{"formula": "orthorhombic Au₂Nb₂Rh", "sg": "Immm", "xc": "N12", "N(E) within ~0.4 eV of EF [states/eV per atom]": 0.756}